compound, symmetry, case, method, remark, result
Sb substituting for Si at the coincidence interface of C54 TiSi2(001) with Ti-terminated TiN(111), -, "one solute atom per 1.38 nm², matched at 7:19 surface cells, rotated by 4.2°, TiN strained by -3.1% and -3.6%, with a the shortest axis and c the longest", DFT (r2SCAN), "not checked against measurements; an idealized interface, with no sites tried inside the TiN; may not be fully relaxed; the host has moments that may be an artifact; the interface was relaxed in a higher electronic state; the conductor would break within itself first", "free-surface segregation energy E_seg^FS (solute on the TiN fracture surface, referenced to a substitutional site in bulk TiSi2, negative if bound) -2.61 eV"
first transition state in the aqueous cleavage of the Zr-N bond of ZrF3-NH2 (a cluster model of the oxidised surface of a nitride of Zr) by F⁻, -, "3 further explicit waters, etchant at 1 mol/L, a path on which the metal first binds the new group; at this point: Zr-F forms", B3LYP-D4/C-PCM, -, length of the Zr–N bond to the leaving group 2.380 angstrom; imaginary frequency magnitude 118 cm^-1; forming Zr–F bond distance 2.893 angstrom; forming bond–leaving group bond angle 64 deg
ordered Hf0.5Zr0.5O2, Pc, "W incorporated on the Hf sublattice complexed with C incorporated on the O sublattice, polar orthorhombic phase, Hf and Zr in alternate (001) planes, charge +1, spin 1/2, on the O site with 2 Hf and 1 Zr at a mean 2.11 Å, about C1 symmetry", hybrid DFT (HSE06), this charge is never the stable one, sum of C atomic spin populations 0.53 electrons; sum of Hf atomic spin populations 0.00 electrons; sum of O atomic spin populations 0.28 electrons; sum of W atomic spin populations 0.20 electrons; sum of Zr atomic spin populations 0.00 electrons
monoclinic ZrO2, P21/c, "Sc on Zr's site next to Y on Zr's site, charge -1, spin 1/2, about C1 symmetry, nucleus: Zr with 7 O at 2.06 to 2.19 Å, 2.18 Å from the atom with the most spin", hybrid DFT (HSE06), this charge is never the stable one, CQ(⁹¹Zr) -26.4 MHz; asymmetry parameter η 0.57; spin density integrated over the atom's Voronoi cell -0.013 electrons; Ns↑ − Ns↓ in the atom's PAW sphere -0.003 electrons; p-orbital spin population in the atom's PAW sphere -0.001 electrons; d-orbital spin population in the atom's PAW sphere -0.011 electrons
A-type La2O3, -, "Y incorporated on the La sublattice complexed with F incorporated on the O sublattice, in its lowest form at each charge", DD-r²SCAN, not checked against measurements, "V_rel (q = +1, EF = VBM) -4.3 Å³; defect relaxation volume in charge state +1 at EF = E_CBM -3.9 Å³; biaxial strain coefficient of the formation energy ((001) plane, tensile strain positive) in charge state +1, Fermi energy at the valence-band maximum 45 meV/%; strain derivative of the defect formation energy for uniaxial stress along [100] (tensile strain positive), charge state +1, EF at the VBM, minimum over defect orientations 4 meV/%; max. dE_f/dε over orientations (uniaxial stress ∥ [100], tensile ε > 0, q = +1, EF = E_VBM) 17 meV/%"
gas-phase ligand-exchange reaction TiF4 + TiCl4 → TiClF3 + TiCl3F, -, -, CCSD(T)//ωB97X-D3(BJ), not checked against measurements, enthalpy change from reactants to products at 298 K 7.9 kJ mol⁻¹
amorphous phase of In-Ga-Zn-O with 2:3:1 cation stoichiometry, -, "In atom (bonded to 6 O at 2.09 to 2.49 Å), defect-free, quenched sample 7", LAK on r²SCAN geometries, "such values missed their lab check, which had only other elements; a learned potential made the glass", indium-115 quadrupolar coupling C_Q 239 MHz
amorphous indium zinc oxide with an atomic In:Zn ratio of 1:5, -, "O atom (bonded to 1 In and 3 Zn; 3.76 Å from the defect) at an O vacancy (charge 0; the missing O was bonded to 1 In and 3 Zn; nearest metals Zn at 1.7 Å, Zn at 1.9 Å, Zn at 2.0 Å, In at 2.6 Å and Zn at 3.1 Å)", DFT (r2SCAN), such values missed their lab check; a learned potential made the glass; it may ionize in a larger cell, electric quadrupole coupling constant C_Q of the O-17 nucleus -1.16 MHz; electric field gradient asymmetry parameter 0.85
α-cristobalite SiO2(101) with 4.9 single silanols per nm², -, "band of the O-H stretch of OH bonded to Hf (the 3rd highest in wavenumber of 3 such; one mode per cell) at the reacting site before the step Hf-O-H* + InMe3 → Hf-O-InMe2* + CH4 (earlier: HfCl4 binds at O-H and loses Cl as HCl, then H2O replaces the grafted group's Cl with OH, releasing HCl (three times)), 1.6 nm² cell", DFT-PBEsol, -, average length of the stretching bonds 0.973 angstrom
amorphous phase of In-Ga-Zn-O with 3:2:1 cation stoichiometry, -, "In atom (with a share of the trapped electrons; neighbours O at 2.13, 2.21, 2.41 and 2.52 Å; nearest metal In at 2.87 Å; 5.37 Å from the defect) at interstitial H (charge -1; as a hydroxyl; nearest metals Ga at 2.3 Å, Zn at 2.6 Å, In at 2.7 Å, Ga at 2.7 Å and Ga at 3.0 Å)", DFT (r2SCAN), "not checked against measurements; a learned potential made the glass; it may ionize in a larger cell; metals trap two of the electrons, and in HSE06 such forms are almost never as stable as charge +1; without the cell's charged background, about 0.2 eV higher per unit of positive charge; with the core hole its sign may differ", "initial-state In 1s core-level binding energy shift relative to the In average in the defect-free film 0.42 eV; In 1s BE shift (initial state only, same atom, defective minus pristine) -0.16 eV"
N on Si's site near the interface of SiO2 on Si(001) (model 3), -, 3.9 Å into the Si from interface 1, hybrid DFT (HSE06), one site in one model; shallow levels aren't counted, energetically favored charge state with EF at the VBM of silicon 0.00 e; most stable charge state for a Fermi level at the Si conduction-band edge -1 e
Ga7AlAs8, F-43m, "Rh on Al's site, an ordered alloy, with the pure elements as reservoirs", r²SCAN with HSE06 band edges, a lower state may be missing; not checked against measurements, "E_form (EF at midgap) 2.35 eV; energetically most favorable charge state, Fermi level halfway between VBM and CBM 0.00 e"